Mg4SSeTe2 (P3m1) | rMGGAC | computed lowest direct bandgap 2.994 eV
Ca₃AlO (Pm-3m), [110] axis strained uniaxially by +0.5% | HSE03 (remark: doubtful: the k-mesh, or the interpolation on it, may be too coarse) | cell volume per atom 22.7 Å³ per atom
Pb₂CdS₂Se (P-3m1), under 3 GPa | DFT (PBEsol) | computed band-gap energy 0.40 eV
SrAgIn (C2/m) | r2SCAN meta-GGA | cell volume per atom 27.7 Å³ per atom
ZnSiAs₂ (R3m), biaxial ε∥ = -1%, (11-20) plane | DFT (PBEsol) | density of electronic states g(E) within roughly 0.2 eV on either side of the Fermi level 0.143 states/eV per atom | E_strained − E_unstrained 1.581 meV atom⁻¹ | average of the two in-plane principal stresses (tension taken as positive) -1.148 GPa
ordered Cd₀.₈Hg₀.₂S₀.₈Te₀.₂ (I-4m2) | HISS | computed lowest direct bandgap 1.471 eV
HP3-SiS₂, biaxial ε∥ = +0.8%, (001) plane | DFT (PBEsol) | computed lowest direct bandgap 3.053 eV
AlCoCuNi (Pmmm) | DFT (PBEsol) | formation energy -0.27 eV per atom
ordered Al₀.₂₅In₀.₇₅Sb₀.₂₅As₀.₇₅ (Pm) | PET-OMat-S (machine-learned potential) | softest optical mode frequency at q = 0 (negative if unstable) 24.57 cm⁻¹
Sc₂CoIn (P4/mmm), (100) in-plane biaxial strain of -1.5%, no out-of-plane cell relaxation | WC | density of electronic states g(E) within roughly 0.2 eV on either side of the Fermi level 0.485 states/eV per atom | mean magnitude of the group velocity on the Fermi surface 4.218 10⁵ m/s | electron spin polarization in an energy window around EF 14.56 % | highest spin magnetic moment among all atomic sites 0.902 Bohr magnetons
Ir₄Tl₄AlB (C2/m) | r2SCAN+D3(BJ) | density of electronic states g(E) within roughly 0.2 eV on either side of the Fermi level 0.347 states/eV per atom
LaPdSn (P-62m), [11-20] axis strained uniaxially by +1.5% | DFT (PBEsol) | softest optical mode frequency at q = 0 (negative if unstable) 78.59 cm⁻¹